First-principles data

formula & space group & system & functional & remark & result \\
\hline
RuAl & Pm-3m & step along [1-11] on the (110) surface, unreconstructed, one layer high, from the vicinal (4 3 -1) surface with terraces 8.5 Å wide & r²SCAN+rVV10 on rescaled PBEsol geometries & this method missed its lab check; run without spin, though a magnetic state lies lower & step energy per repeat unit along the edge 866 meV; step energy per unit length 167.7 meV/Å \\
NiAl intermetallic & Pm-3m & step (edge ∥ [010]) on the (100) surface (Al termination), unreconstructed, one layer high, from the vicinal (401) surface with terraces 11.4 Å wide, second lowest-energy edge termination in PBEsol at midway chemical potentials, whose least coordinated atom is Al with 6 neighbours, with 0.5 more Al atoms per period than the crystal and its terraces would have & LDA on rescaled PBEsol geometries & the same calculation in r2SCAN+rVV10 missed its lab check; may include a rearrangement that the flat terrace's cell can't make & E_step per period (μ halfway between the pure-element limits) 552 meV; step line energy at the midpoint of the chemical potential range bounded by the pure elements 194.5 meV/Å; step energy per repeat unit under Ni-rich conditions (Δμ_Ni = 0 relative to elemental Ni) 907 meV; step energy per repeat unit under Al-rich conditions (Δμ_Al = 0 relative to elemental Al) 197 meV \\
Ru & P63/mmc & step edge parallel to [-12-10] (vicinal tilt toward (0001)) between (10-11) terraces, unreconstructed, terrace ending in a close pair of planes, one layer high, from the vicinal (30-34) surface with terraces 15.6 Å wide, lowest-energy edge termination in PBEsol, whose least coordinated atom is Ru with 7 neighbours & LDA on rescaled PBEsol geometries & the same calculation in r2SCAN+rVV10 missed its lab check; depends on the convention for the terraces' area, here their perpendicular projection & step energy per repeat unit along the edge 420 meV; step energy per unit length 156.9 meV/Å \\
tungsten silicide (WSi2) & - & step edge parallel to [3-31] between (110) terraces, C11b structure, unreconstructed, one layer high, from the vicinal (3 2 -3) surface with terraces 5.7 Å wide & PBEsol & the same calculation in r2SCAN+rVV10 missed its lab check & step energy per repeat unit along the edge 1164 meV; step energy per unit length 148.5 meV/Å \\
molybdenum silicide (MoSi2) & - & step edge parallel to [1-10] between (110) terraces, C11b structure, unreconstructed, one layer high, from the vicinal (1 1 -1) surface with terraces 7.8 Å wide, third lowest-energy edge termination in PBEsol at midway chemical potentials, whose least coordinated atom is Mo with 5 neighbours, with 1 fewer Si atom per period than the crystal and its terraces would have & RPBE on rescaled PBEsol geometries & the same calculation in r2SCAN+rVV10 missed its lab check & E_step per period (μ halfway between the pure-element limits) 1174 meV; step line energy at the midpoint of the chemical potential range bounded by the pure elements 257.1 meV/Å; step energy per repeat unit under Mo-rich conditions (Δμ_Mo = 0 relative to elemental Mo) 825 meV; step energy per repeat unit under Si-rich conditions (Δμ_Si = 0 relative to elemental Si) 1523 meV \\
Al & Fm-3m & step along [010] on the (100) surface, unreconstructed, one layer high, from the vicinal (701) surface with terraces 14.1 Å wide & PBEsol & the same calculation in r2SCAN+rVV10 missed its lab check; not converged with the slab's thickness or the k-mesh & step energy per repeat unit along the edge 258 meV; step energy per unit length 64.3 meV/Å \\
CoSi2 & - & open step along [11-2] on the (111) surface, fluorite structure, unreconstructed, terrace ending in a whole Si-Co-Si layer, one layer high, from the vicinal (132) surface with terraces 7.5 Å wide, lowest-energy edge termination in PBEsol at midway chemical potentials, whose least coordinated atom is Si with 5 neighbours, with 1 more Si atom per period than the crystal and its terraces would have & r²SCAN+rVV10 on rescaled PBEsol geometries & this method missed its lab check & E_step per period (μ halfway between the pure-element limits) 1377 meV; step line energy at the midpoint of the chemical potential range bounded by the pure elements 211.9 meV/Å; step energy per repeat unit under Co-rich conditions (Δμ_Co = 0 relative to elemental Co) 1701 meV; step energy per repeat unit under Si-rich conditions (Δμ_Si = 0 relative to elemental Si) 1053 meV \\
nickel silicide (NiSi2) & - & {100}-microfaceted close-packed step (A step) on the (111) surface, fluorite structure, unreconstructed, terrace ending in a whole Si-Ni-Si layer, one layer high, from the vicinal (112) surface with terraces 8.8 Å wide, second lowest-energy edge termination in PBEsol at midway chemical potentials, whose least coordinated atom is Si with 5 neighbours, with 1 more Si atom per period than the crystal and its terraces would have & r²SCAN+rVV10 on rescaled PBEsol geometries & this method missed its lab check & E_step per period (μ halfway between the pure-element limits) 1063 meV; step line energy at the midpoint of the chemical potential range bounded by the pure elements 279.6 meV/Å; step energy per repeat unit under Ni-rich conditions (Δμ_Ni = 0 relative to elemental Ni) 1335 meV; step energy per repeat unit under Si-rich conditions (Δμ_Si = 0 relative to elemental Si) 792 meV \\